Computed values

We ran hybrid DFT (HSE06) on Co on La's site in amorphous La2O3 (mean over sites) (remark: this method failed its lab check; a learned potential made the glass) and found that its U_eff (q = 0) is 1.13 eV and its U_eff (q = -1) is 1.82 eV.
When non-crystalline Co56Si9B35 is calculated with DFT (r2SCAN) (remark: a learned potential made the glass), the harmonic vibrational heat capacity per unit mass at 100 K is 0.216 J/(g K), the harmonic vibrational heat capacity per unit mass at 150 K is 0.331 J/(g K), the harmonic vibrational heat capacity per unit mass at 200 K is 0.411 J/(g K), the harmonic vibrational heat capacity per unit mass at 250 K is 0.468 J/(g K), the harmonic vibrational heat capacity per unit mass at 300 K is 0.507 J/(g K) and the harmonic vibrational heat capacity per unit mass at 400 K is 0.555 J/(g K).
We ran r2SCAN+rVV10 on non-crystalline 52.8TiO2·34.8SiO2·12.4Nb2O5 (remark: a learned potential made the glass; this method failed its lab check; its conductivities tend to be low) and found that its κAF(600 K) is 1.08 W/(m K).
We ran r2SCAN+rVV10 on non-crystalline Sn5Ge26As19Te50 (remark: a learned potential made the glass; its conductivities tend to be high) and found that its Cahill-Pohl minimum thermal conductivity at 300 K is 0.28 W/(m K), its high-temperature k_min from the Cahill model is 0.28 W/(m K), its longitudinal wave velocity is 2.40 km/s and its S-wave velocity is 1.33 km/s.
When Ga_Al in non-crystalline Al42.86N14.29O42.86 (average over sites) is calculated with hybrid DFT (HSE06) (remark: this method failed its lab check in oxides; a learned potential made the glass; the carrier often lies away from the defect), the (+/0) thermodynamic transition level above the valence band edge is 0.96 eV and the (+/0) thermodynamic transition level below the conduction band edge is 3.61 eV.
We ran r2SCAN+rVV10 on non-crystalline C72H28 (2.498 g/cc) (remark: a learned potential made the glass) and found that its elastic modulus (E) is 380.381 GPa, its average atomic coordination is 3.511, its average bond length is 1.491 Å, its formation energy relative to the pure elements is 0.328 eV per atom and its pressure P is 15.869 GPa.
We ran a learned potential on amorphous As38S62 and found that its ρ_mass is 2.934 g/cm³, its number of atoms per unit volume is 36.548 atoms/nm³ and its average coordination number Z is 2.380.
When non-crystalline Zr0.47Al0.31Hf0.11Y0.11O1.486N0.203 is calculated with r2SCAN+rVV10 (remark: a learned potential made the glass), the harmonic vibrational heat capacity per unit mass at 100 K is 0.168 J/(g K), the harmonic vibrational heat capacity per unit mass at 150 K is 0.267 J/(g K), the harmonic vibrational heat capacity per unit mass at 200 K is 0.349 J/(g K), the harmonic vibrational heat capacity per unit mass at 250 K is 0.410 J/(g K), the harmonic vibrational heat capacity per unit mass at 300 K is 0.456 J/(g K) and the harmonic vibrational heat capacity per unit mass at 400 K is 0.516 J/(g K).
We ran hybrid DFT (HSE06) on Eu_Al in non-crystalline Al40O60 (average over sites) (remark: this method missed its lab check; a learned potential made the glass) and found that its vertical charge transition level above the VBM, charge 0 to -1 is 5.11 eV, its E_CBM − ε_vert(0→-1) is 0.35 eV, its vertical charge transition level above the VBM, charge -1 to 0 is 2.45 eV and its E_CBM − ε_vert(-1→0) is 3.01 eV.
We ran r2SCAN+rVV10 on non-crystalline Hf0.59Si0.23Y0.18O1.296N0.409 (remark: a learned potential made the glass; this method failed its lab check; its conductivities tend to be low) and found that its κAF(600 K) is 0.868 W/(m K).
When amorphous Si77Y18B5 oxide is calculated with r2SCAN+rVV10 (remark: a learned potential made the glass; this method failed its lab check; its conductivities tend to be low), the κAF(600 K) is 0.905 W/(m K).
We ran DFT (r2SCAN) on amorphous Si82Mg18 oxide (remark: a learned potential made the glass) and found that its static k value is 4.669.